Computed values

Crystal, Space group, Method, Theoretical band gap [eV]
rhombohedral LuHBr2, R3m, HSE06, 4.64
triclinic CaNaIBr2, P-1, r2SCAN+rVV10, 4.80
Ti3Ga5, Pmmm, r²SCAN, 0.00
tetragonal Cd2PI, P-42c, HSE06, 1.88